Calculated properties

CaZrO3 (calcium zirconium oxide) [P3m1], Sc replacing Zr, under +2% of biaxial strain in the (0001) plane (on the ordered crystal's own axes), 1 in 6 by PBE -> total spin moment ms of the cell 1 μ_B, maximum local spin moment 0.102 μ_B